First-principles data

ordered Ga0.5Al0.5P in Pmc21 | DFT-LDA (remark: without LO-TO splitting) | highest optical phonon frequency at Γ 442 1/cm